{"formula": "Au13Cu2", "sg": "P-1, #2", "xc": "MACE-MPA-0 (machine-learned potential)", "formation energy [eV/atom]": 0.00}
{"formula": "Al8C3N4", "sg": "R-3m, #166", "case": "substitutional hydrogen impurity at the carbon site (H(C)) (4-fold site), 1 out of 9", "xc": "DFT-PBEsol", "substitution energy [eV]": 0.81}
{"formula": "BaSn5Te6", "sg": "C2/m", "case": "(010) surface, 6.8 Å film", "xc": "DFT-PBEsol", "surface energy [J/m2]": 0.55}
{"formula": "Sc4InC2S", "sg": "P-6m2, #187", "case": "substitutional zinc impurity at the indium site (Zn(In)), 1 out of 4", "xc": "r²SCAN+SOC", "substitution energy [eV]": 1.13}
{"formula": "(100) Sc2Cu2In surface", "sg": "P4/mbm, #127", "case": "3.6 Å thin film", "xc": "DFT (LDA)", "density of states within about 0.2 eV of the Fermi level [states/eV per atom]": 1.172}
{"formula": "La3Au3As2PH3", "sg": "R3, #146", "xc": "DFT-r2SCAN", "density [g/cm³]": 8.927, "mean distance to the nearest neighbour [Å]": 2.161, "lattice constant a [Å]": 7.494, "lattice constant c [Å]": 13.67, "mean distance from As to its 3 nearest neighbours [Å]": 2.636, "mean distance from P to its 3 nearest neighbours [Å]": 2.465}
{"formula": "(100) Co2WSi2 surface", "sg": "I4/mmm, #139", "case": "7.0 Å thin film", "xc": "r²SCAN-L", "work function [eV]": 4.93}
{"formula": "LaY4Se5", "sg": "R-3m, #166", "case": "neutral vacancy on the selenium sublattice (V(Se)) (site 2 of 3), 30-site supercell", "xc": "DFT-PBEsol", "density of states within about 0.4 eV of the Fermi level [states/eV per atom]": 0.514}